r²SCAN+D4 predicts that SrZnO2 (space group R-3m) (+2% biaxial strain in the (10-10) plane) has a lowest optical phonon at the zone centre (negative if imaginary) of 115.8 cm⁻¹, a mean electronic relative permittivity of 3.195 and a long-wavelength refractive index (mean over directions) of 1.787.

r2SCAN gives In$_{4}$AuSb$_{5}$ (space group I-4, no. 82) (in the In$_{4}$GaSb$_{5}$ lattice) a mean distance to the nearest neighbour of 2.751 Å and a mean distance from the Au site to its 4 nearest neighbours of 2.667 Å.

r2SCAN predicts that LaSc2In3N6 (space group P3m1) has a density of 6.960 g/cm³, a mean distance to the nearest neighbour of 2.325 Å, a lattice constant a of 3.344 Å, a lattice constant c of 16.20 Å and a mean distance from the La site to its 6 nearest neighbours of 2.512 Å.

r2SCAN predicts that Al4AsS3 (space group I4/mmm) (remark: without LO-TO splitting) has a top optical phonon of 277 cm-1.

WC predicts that TiSiO$_{4}$ (space group F-43m, no. 216) (remark: doubtful) has a hole mass (harmonic mean over directions) of 1.648 m_e.

HSE06 predicts that Cd$_{5}$STe$_{4}$ (space group R3m, no. 160) (in the Hg$_{5}$STe$_{4}$ lattice) has a theoretical band gap of 1.1 eV.

r2SCAN gives NaCdIrH$_{6}$ (space group F-43m, no. 216) a volume of 9 Å³/atom.

r²SCAN+D4 gives Li5NBr2 (space group Immm) (at 12 GPa) a static permittivity of 6.

r2SCAN gives Be$_{3}$ZnSeTe$_{3}$ (space group Pm, no. 6) a hole mass (harmonic mean over directions) of 0.300 m_e.

SevenNet-0 (machine-learned potential) gives RbCsO (space group F-43m) (remark: without LO-TO splitting) a top optical phonon of 114 cm-1.

HSE06 predicts that Co$_{3}$PtN (space group Pm-3m, no. 221) (-1% equibiaxial strain in (001)) (remark: without LO-TO splitting) has a top optical phonon of 700 cm-1.

SG4 predicts that BeZn3S4 (space group I-42m) has a bulk modulus of 83 GPa.

r2SCAN gives Zn3Si2GeP6 (space group C2) a mean electron mass of 0.22 m_e.

r2SCAN gives GaAl$_{3}$BP$_{5}$ (space group R3m, no. 160) (+2% equibiaxial strain in (0001)) a strain normal to the (0001) plane of -0.878 %.

PBEsol predicts that HfZr$_{3}$Ag$_{8}$ (space group Immm, no. 71) (in the HfZr$_{3}$Pd$_{8}$ lattice) (remark: without LO-TO splitting) has a top optical phonon of 240 cm-1.

MS2 gives KRbS (space group P63/mmc) (remark: doubtful: it includes the strain energy of another functional's geometry) an energy of formation of -1.0 eV/atom.

LDA (VWN) predicts that W$_{2}$SiGe (space group P2/m, no. 10) has a density of states within about 0.2 eV of the Fermi level of 0.656 states/eV per atom and a mean Fermi velocity of 6.531 10⁵ m/s.

PBEsol predicts that MgZnSSe (space group P63mc) has a volume of 23 Å³/atom.

HSE06 gives CrFePd$_{8}$Au$_{2}$ (space group Fmmm, no. 69) (remark: not the ground state) a net moment of 0.7 μB/atom.

r2SCAN predicts that Zr$_{2}$RuZn (space group P4/mmm, no. 123) has a resistivity times mean free path, ρλ (along c) of 20.23 10⁻¹⁶ Ω m².

PET-OMat-S (machine-learned potential) gives SnSi$_{13}$ (space group R3m, no. 160) a lowest optical phonon at the zone centre (negative if imaginary) of 47.65 cm⁻¹, a mean lattice thermal conductivity at 300 K of 42.66 W/(m K), a lattice thermal conductivity across the c axis at 300 K of 54.99 W/(m K), a lattice thermal conductivity along the c axis at 300 K of 18.00 W/(m K) and a mean lattice thermal conductivity at 300 K with a single isotope of each element of 45.63 W/(m K).

DD-r²SCANH predicts that HfGeO$_{4}$ (space group Cmmm, no. 65) (at 20 GPa) has a theoretical smallest direct gap of 4.641 eV.

PBEsol on HSE06 bands with spin–orbit coupling gives SrPtH$_{2}$ (space group R-3m, no. 166) an electron mobility at 300 K (mean over directions) of 58.52 cm²/(V s), an electron mobility at 300 K (in the basal plane) of 80.88 cm²/(V s), an electron mobility at 300 K (along c) of 13.82 cm²/(V s), a hole mobility at 300 K (mean over directions) of 21.70 cm²/(V s), a hole mobility at 300 K (in the basal plane) of 29.60 cm²/(V s) and a hole mobility at 300 K (along c) of 5.883 cm²/(V s).

PBEsol predicts that CuAuIn$_{2}$ (space group P4/mmm, no. 123) (at 10 GPa) has a volume of 17 Å³/atom.

PET-OMat-S (machine-learned potential) gives Co2FeGa (space group P4/mmm) (on the lattice of Co2FeAl) a lowest optical phonon at the zone centre (negative if imaginary) of 121.8 cm⁻¹.

Tersoff (force field) gives Si5C (space group P3m1) (-0.8% biaxial strain in the (0001) plane) a lowest optical phonon at the zone centre (negative if imaginary) of 125.4 cm⁻¹.

rMS-RPBEl predicts that Rb2N3I (space group P4/mbm) has a volume of 31 Å³/atom.

r2SCAN predicts that Si$_{2}$CSn (space group Fmm2, no. 42) ((010)-plane biaxial strain: +3%, cell clamped out of plane) has an energy relative to the unstrained cell of 24.76 meV/atom and a mean in-plane stress, positive in tension of 6.597 GPa.

r2SCAN gives SrCaSF2 (space group I4mm) (1 + 1 superlattice) a highest zone-centre vibration of the computed cell of 359.8 cm⁻¹.

HSE06 gives BaMg$_{2}$Cu$_{2}$ (space group I4/mmm, no. 139) (uniaxial strain ε = -1.5% along [001]) a theoretical band gap of 0.0 eV.

BEEF-vdW predicts that Mg$_{2}$HgZnTe$_{4}$ (space group P-4m2, no. 115) has a bulk modulus of 34 GPa.

PBEsol gives Ag$_{2}$CdSnS$_{4}$ (space group Pm, no. 6) (+4.5% strain along the [100] axis, no transverse cell relaxation) an energy relative to the unstrained cell of 13.32 meV/atom and a uniaxial stress, positive in tension of 3.869 GPa.